First-principles data

KRbS (space group Pnma, No. 62), V(K) center, under the most favorable growth conditions for the defect; r²SCAN+rVV10 with HSE06 band edges (remark: further charges may be stable); defect formation energy at mid-gap 0.23 eV
Ga2S4Zn (space group P-42m, No. 111), S(Zn) center; r²SCAN with HSE06 band edges (remark: further charges may be stable); E(3+/+) - E_VBM 0.23 eV; E_CBM - E(3+/+) 2.94 eV; E(+/0) - E_VBM 0.90 eV; donor ionization energy (+/0) 2.28 eV; E(0/2-) - E_VBM 2.24 eV; E_CBM - E(0/2-) 0.94 eV
NP-LaPdSn(100), outermost layer La, subsurface Sn; r²SCAN; γ_surf 1.1 J/m²
B4Fe3LaO12(11-23) (space group R32, No. 155), outermost layer O, subsurface half a layer of O, La (out of LaO), half a layer of B, half a layer of O, O, BO, half a layer of Fe, O (out of 3 O) and O, from the bulk band edges; HSE; ionization potential 7.3 eV
double perovskite MgO6ReSr2(100), outermost layer O, subsurface O; r²SCAN; local moment on the rhenium atoms nearest the surface 0.26 μB
α-Al2O3 (space group R-3c), Ga on Al's site next to a vacancy of O; HSE (remark: some electrons of Ga_Al(-2) may be the host's own); complex binding energy for Fermi level at the conduction band minimum (positive means attraction) 1.35 eV
Ti2Ni2GaSb (space group I-42d), (001) surface, ending in Ti over GaSb; r²SCAN; workfunction 4.0 eV
Ba3SrNb2O9 (space group P-3m1), (01-11) surface, ending in BaO over Ba, from the bulk band edges; HSE; ionization potential 4.5 eV
Cs2SO4 (space group Pnma), Ca on Cs's site, site 4c at 0.33 0.25 0.91; r²SCAN with HSE06 band edges (remark: further charges may be stable); zero-phonon line for hole capture in charge state 0 5.22 eV; E_rel (h⁺ capture at q = 0) 3.86 eV; average phonon energy for hole capture in charge state 0 46 meV; Huang–Rhys factor S (lower bound, hole capture, q = 0) 84.3; classical barrier height E_b for nonradiative h⁺ capture at q = 0 0.12 eV; E_em (radiative h⁺ capture, initial charge 0) 1.35 eV
O5SSb(001) (space group P-1, No. 2), outermost layer half a layer of Sb, subsurface O; r²SCAN; energy of filled surface states above the top of the valence band 0.37 eV; unoccupied surface-state position below the conduction band edge 0.50 eV; mean in-plane tensile surface stress 1.6 N/m
Ba4Hf3O10 (space group I4/mmm, No. 139), K(Ba) center, reduced coordinates (0, 0, 0.3), position 4e; DD-RSH-CAM; E(+/0) - E_VBM 1.35 eV; donor ionization energy (+/0) 5.08 eV; acceptor ionization energy (0/-) 1.54 eV; E_CBM - E(0/-) 4.89 eV
orthorhombic Sb2Se3(201) (space group Pnma, No. 62), outermost layer Se, subsurface Sb, from the bulk band edges; r²SCAN+rVV10; electron affinity χ 4.2 eV [measured: Sb2Se3 (Pnma): electron affinity 4.15 eV]
Ca3TaO6 (space group R-3), (21-31) surface, ending in 2 O over Ta and, on the other side, ending in O over O and CaO2; r²SCAN; γ_avg 0.67 J/m²; average of the principal surface stresses (mean of both faces, tension positive) 0.3 N/m
Pd4S(001) (space group P-421c, No. 114), outermost layer half a layer of S, subsurface 2 Pd; r²SCAN; mean in-plane tensile surface stress 1.3 N/m
CuAl(Te1−xSex)2 (x = 0.375) (space group I-42d, No. 122), disordered solid solution; r²SCAN+rVV10; mean separation between nearest-neighbor copper and tellurium atoms 2.56 angstrom; mean separation between nearest-neighbor copper and selenium atoms 2.44 angstrom; mean separation between nearest-neighbor aluminum and tellurium atoms 2.61 angstrom; mean separation between nearest-neighbor aluminum and selenium atoms 2.43 angstrom
Ca2Fe7O11(11-1) (space group C2/m, No. 12), outermost layer CaFeO2, subsurface O, from the bulk band edges; r²SCAN; electron affinity χ 2.9 eV
MgO4Se (space group Pnma, No. 62), Cu(Mg) center; HSE; E(+/0) - E_VBM 0.39 eV; donor ionization energy (+/0) 5.24 eV; acceptor ionization energy (0/-) 4.51 eV; E_CBM - E(0/-) 1.11 eV; E(-/2-) - E_VBM 4.83 eV; E_CBM - E(-/2-) 0.79 eV
ilmenite-type ZnGeO3 (space group R-3), Al on Ge's site; HSE (remark: further charges may be stable); acceptor ionization energy (0/-) 0.67 eV; E_CBM - E(0/-) 3.75 eV
Ca (space group Im-3m), (110) surface, ending in Ca over Ca; r²SCAN; mean in-plane tensile surface stress -0.1 N/m
C6H7N3O3 (space group P212121, No. 19); r²SCAN+rVV10; formation energy from the elements -0.1 eV atom⁻¹
wurtzite GaN (space group P63mc), Ca on Ga's site next to Li on Ga's site; HSE (remark: the host may rearrange around Ca_Ga–Li_Ga(+1); shallow levels aren't counted); upper limit of the stable charge-state range 1 e
O4SeTe (space group Cc, No. 9), Al(Te) center; r²SCAN with HSE06 band edges (remark: further charges may be stable); zero-phonon line for hole capture in charge state -3 2.48 eV; E_rel (h⁺ capture at q = -3) 0.78 eV; average phonon energy for hole capture in charge state -3 57 meV; classical barrier height E_b for nonradiative h⁺ capture at q = -3 0.93 eV; E_em (radiative h⁺ capture, initial charge -3) 1.70 eV; emission FWHM at 300 K for hole capture in charge state -3 0.56 eV
Ca4Mg[B4O6(OH)6](CO3)2(100) (space group C2/m, No. 12), outermost layer H, subsurface 2 O, from the bulk band edges; HSE; ionization potential 7.0 eV
m-HfO2, (N(O) + Cu(i)) complex; r²SCAN (remark: the host may rearrange around N_O–Cu_i(+6); N_O–Cu_i(+6) may not be converged; N_O–Cu_i(+5) may not be converged); E(6+/5+) - E_VBM 0.08 eV